At the HSE06 level, Ag$_2$Rh$_3$Sb (space group P$\bar{3}$m1, No. 164) (+1.2% biaxial strain parallel to (0001)) shows a cell volume per atom of 15.9 Å^3/atom.
According to r²SCAN, ZnYMgGe$_2$ (space group P3m1, No. 156) has a ρ(300 K) of 18.4 μΩ·cm.
According to HSE06, GaCuS$_2$ (space group P$\bar{4}$m2, No. 115) (constrained to the CuGaSe$_2$ lattice) has a mean distance to the closest neighbouring atom of 2.415 Å and a mean bond length between the S site and its 4 nearest neighbours of 2.432 Å.
According to MACE-MPA-0 (machine-learned potential), Sr2Bi2O7 (space group Imma) (+1% biaxial strain in the (010) plane, other dimensions held) has a ΔE vs. the undeformed cell of 2.047 meV per atom and a ⟨σ$_∥$⟩ (tension positive) of 2.024 GPa.
According to r²SCAN, Mg$_2$Ba$_3$As$_4$ (space group C2/m, No. 12) has a lowest Γ-point phonon frequency excluding acoustic modes (imaginary reported as negative) of 54.36 1/cm.
According to r2SCAN+D3(BJ), TiLuNO$_2$ (space group I2$_1$2$_1$2$_1$, No. 24) has an orientationally averaged effective hole mass (harmonic average) of 0.873 m0.
At the HLE16 level, Zn$_4$MgTe$_2$Se$_3$ (space group P1, No. 1) shows an effective mass of electrons of 0.20 m0.
At the OFR2 level, Ni$_4$N (space group Pm$\bar{3}$m, No. 221) (-1.6% biaxial strain parallel to (001)) shows a calculated E$_{gap}$ of 0.00 eV.